Simulation summary

rVV10 gives N substituting for C (next to 5 Ti and 1 V) in Ti2VC3 (I4/mmm) (16.7% N) a N(E) within ~0.4 eV of EF of 0.411 states/eV per atom.